formula & symmetry & system & method & result \\
\hline
L21 NbRu2Al & - & - & DFT (PBE) & average DOS within approximately ±0.4 eV of the Fermi level 0.113 states/eV per atom \\
B2PN & Pmc21, No. 26 & - & DFT (PBEsol) & mixing energy relative to BN and BP in the P63mc structure 438.4 meV atom⁻¹ \\
Ag9Ga2Sn & P-3, No. 147 & - & DFT (PBEsol) & average DOS within approximately ±0.4 eV of the Fermi level 0.304 states/eV per atom \\
ε-Cu3Sn & Pmmn & (100) surface, 8.5 Å film & PBE+D3(BJ) & average DOS within approximately ±0.2 eV of the Fermi level 0.271 states/eV per atom \\
CdCuF4 & I4/mcm & Ag substituting for Cu, 1 in 4 & DFT (PBE) & cell spin magnetic moment 2 Bohr magnetons; maximum local spin moment 0.710 Bohr magnetons \\
PtCu5 (010) & Cmmm, No. 65 & 21.5 Å film & MEAM (force field) & surface energy γ 1.3 J m-2 \\
GeSiCSn (11-20) & R3m, No. 160 & 3.7 Å film & DFT (PBEsol) & VBM depth below vacuum 5.0 eV \\
ordered InP0.2As0.8 (100) & I-4, No. 82 & 14.3 Å film & DFT (PBEsol) & electron affinity 3.7 eV \\